{"compound": "one Al adatom on unsupported puckered single-layer SnS", "method": "rev-vdW-DF2", "remark": "not checked against measurements", "binding energy of the free neutral atom to the sheet (positive if bound) [eV]": 1.72}
{"compound": "As_ad on free-standing ML 2H-WS₂", "method": "rev-vdW-DF2", "remark": "not checked against measurements", "binding energy of the free neutral atom to the sheet (positive if bound) [eV]": 0.46}
{"compound": "1T-SnSe₂ (monolayer, free-standing), defect: In adatom", "method": "hybrid DFT (HSE06)", "remark": "depends on the cell's size; not checked against measurements", "binding energy of the free neutral atom to the sheet (positive if bound) [eV]": 2.26}
{"compound": "adatom of H on free-standing monolayer ZrNCl (β)", "method": "rev-vdW-DF2", "remark": "depends on the cell's size; a carrier spreads over the cell; the same atoms are lower as another defect; not checked against measurements", "binding energy of the free neutral atom to the sheet (positive if bound) [eV]": 0.37}
{"compound": "1T-ZrSe₂ (monolayer, free-standing), defect: N adatom", "method": "rev-vdW-DF2", "remark": "the same atoms are lower as another defect; not checked against measurements", "binding energy of the free neutral atom to the sheet (positive if bound) [eV]": 2.39}
{"compound": "substrate-free 1L-GaSe with one adsorbed Sb atom", "method": "r2SCAN+rVV10", "remark": "not checked against measurements", "binding energy of the free neutral atom to the sheet (positive if bound) [eV]": 0.20}
{"compound": "isolated Al adatom on a free-standing β-As monolayer", "method": "r2SCAN+rVV10", "remark": "depends on the cell's size; not checked against measurements", "binding energy of the free neutral atom to the sheet (positive if bound) [eV]": 1.69}
{"compound": "an adatom of N on free-standing monolayer 1T-ZrS2", "method": "hybrid DFT (HSE06)", "remark": "the same atoms are lower as another defect; not checked against measurements", "binding energy of the free neutral atom to the sheet (positive if bound) [eV]": 1.70}